diffusion of the pair of substitutional Mg and a vacancy on Al sites along the Σ5 (310)[001] symmetric tilt grain boundary in L12 Al3Sc by r2SCAN (remark: not checked against measurements) → segregation energy relative to the same defect in bulk Al<sub>3</sub>Sc (negative = favourable) -1.38 eV